First-principles data

compound, symmetry, case, theory, lattice parameter a [Å], lattice parameter c [Å], average distance from the impurity site to its closest neighbour [Å], change in average atomic volume [%]
rhombohedral barium hexafluororhodate(IV) (BaRhF6), R-3m, "F-site Cl (Cl_F), on 1 of 18 sublattice sites", DFT-r2SCAN, 7.721, 7.256, 2.191, 5.120